Within HSE06 + spin-orbit coupling, CB electrons in calcium thiogallate (CaGa2S4) [Cccm, orthorhombic] is found to have a Seebeck coefficient at 900 K (doping 1e+18 per cm³) of -664 μV/K, a Seebeck coefficient at 900 K (doping 1e+19 per cm³) of -466 μV/K, a Seebeck coefficient at 900 K (doping 1e+20 per cm³) of -271 μV/K and a Seebeck coefficient at 900 K (doping 1e+21 per cm³) of -98 μV/K. Free holes in Ca2SrO3 [P-3m1, trigonal] was studied in HSE06 + spin-orbit coupling, where its Seebeck coefficient at 900 K (doping 1e+18 per cm³) equals 820 μV/K, its Seebeck coefficient at 900 K (doping 1e+19 per cm³) equals 622 μV/K, its Seebeck coefficient at 900 K (doping 1e+20 per cm³) equals 424 μV/K and its Seebeck coefficient at 900 K (doping 1e+21 per cm³) equals 236 μV/K. Free holes in Al2Cu2SeS3 [C2, monoclinic] was studied in r2SCAN + spin-orbit coupling, where its Seebeck coefficient at 900 K (doping 1e+18 per cm³) equals 784 μV/K, its Seebeck coefficient at 900 K (doping 1e+19 per cm³) equals 586 μV/K, its Seebeck coefficient at 900 K (doping 1e+20 per cm³) equals 391 μV/K and its Seebeck coefficient at 900 K (doping 1e+21 per cm³) equals 214 μV/K. Within r2SCAN + spin-orbit coupling, holes in Zn2TiO4 [P4322] is found to have a Seebeck coefficient at 900 K (doping 1e+18 per cm³) of 826 μV/K, a Seebeck coefficient at 900 K (doping 1e+19 per cm³) of 628 μV/K, a Seebeck coefficient at 900 K (doping 1e+20 per cm³) of 430 μV/K and a Seebeck coefficient at 900 K (doping 1e+21 per cm³) of 232 μV/K. Within r2SCAN + spin-orbit coupling, CB electrons in PtBa2O3 [Immm, orthorhombic] (remark: The undoped crystal's own electrons and holes change the coefficient by 10 μV/K or more up to 10¹⁹ per cm³ at 600 K and up to 10²⁰ at 900 K, and the second set's often at heavier doping and lower temperature too. Those values hang on the gap, and on giving electrons and holes the same relaxation time. r2SCAN usually makes a gap too narrow. HSE06 gives these bands a gap of 1.71 eV) is found to have a Seebeck coefficient at 900 K (doping 1e+18 per cm³) of -231 μV/K, a Seebeck coefficient at 900 K (doping 1e+19 per cm³) of -249 μV/K, a Seebeck coefficient at 900 K (doping 1e+20 per cm³) of -277 μV/K and a Seebeck coefficient at 900 K (doping 1e+21 per cm³) of -115 μV/K. Within HSE06 + spin-orbit coupling, free holes in octalithium stannate (Li8SnO6) [R-3, rhombohedral] is found to have a Seebeck coefficient at 900 K (doping 1e+18 per cm³) of 891 μV/K, a Seebeck coefficient at 900 K (doping 1e+19 per cm³) of 692 μV/K, a Seebeck coefficient at 900 K (doping 1e+20 per cm³) of 494 μV/K and a Seebeck coefficient at 900 K (doping 1e+21 per cm³) of 296 μV/K. Within r2SCAN + spin-orbit coupling, electrons in Bi4In2S9 [P-3c1] (remark: The undoped crystal's own electrons and holes change the coefficient by 10 μV/K or more up to 10¹⁹ per cm³ at 900 K, and the second set's often at heavier doping and lower temperature too. Those values hang on the gap, and on giving electrons and holes the same relaxation time. r2SCAN usually makes a gap too narrow. HSE06 gives these bands a gap of 0.86 eV) is found to have a Seebeck coefficient at 900 K (doping 1e+18 per cm³) of -238 μV/K, a Seebeck coefficient at 900 K (doping 1e+19 per cm³) of -351 μV/K, a Seebeck coefficient at 900 K (doping 1e+20 per cm³) of -194 μV/K and a Seebeck coefficient at 900 K (doping 1e+21 per cm³) of -75 μV/K. Within r2SCAN + spin-orbit coupling, free holes in PdCaSeO6 [P312, trigonal] is found to have a Seebeck coefficient at 900 K (doping 1e+18 per cm³) of 849 μV/K, a Seebeck coefficient at 900 K (doping 1e+19 per cm³) of 651 μV/K, a Seebeck coefficient at 900 K (doping 1e+20 per cm³) of 453 μV/K and a Seebeck coefficient at 900 K (doping 1e+21 per cm³) of 256 μV/K. Holes in Ca3LaRhO6 [R-3c] was studied in r2SCAN + spin-orbit coupling, where its Seebeck coefficient at 900 K (doping 1e+18 per cm³) equals 806 μV/K, its Seebeck coefficient at 900 K (doping 1e+19 per cm³) equals 608 μV/K, its Seebeck coefficient at 900 K (doping 1e+20 per cm³) equals 409 μV/K and its Seebeck coefficient at 900 K (doping 1e+21 per cm³) equals 210 μV/K. Free holes in BZO (BaZrO3) [Imma, orthorhombic] was studied in HSE06 + spin-orbit coupling, where its Seebeck coefficient at 900 K (doping 1e+18 per cm³) equals 848 μV/K, its Seebeck coefficient at 900 K (doping 1e+19 per cm³) equals 650 μV/K, its Seebeck coefficient at 900 K (doping 1e+20 per cm³) equals 451 μV/K and its Seebeck coefficient at 900 K (doping 1e+21 per cm³) equals 253 μV/K. Within r2SCAN + spin-orbit coupling, CB electrons in VPb2O2F5 [P-1, triclinic] (remark: The electrons are so heavy that they may hop rather than move in bands, which the calculation assumes) is found to have a Seebeck coefficient at 900 K (doping 1e+18 per cm³) of -787 μV/K, a Seebeck coefficient at 900 K (doping 1e+19 per cm³) of -589 μV/K, a Seebeck coefficient at 900 K (doping 1e+20 per cm³) of -390 μV/K and a Seebeck coefficient at 900 K (doping 1e+21 per cm³) of -190 μV/K. Within HSE06 + spin-orbit coupling, electrons in AlGeSe [R-3m] is found to have a Seebeck coefficient at 900 K (doping 1e+18 per cm³) of -687 μV/K, a Seebeck coefficient at 900 K (doping 1e+19 per cm³) of -492 μV/K, a Seebeck coefficient at 900 K (doping 1e+20 per cm³) of -296 μV/K and a Seebeck coefficient at 900 K (doping 1e+21 per cm³) of -124 μV/K.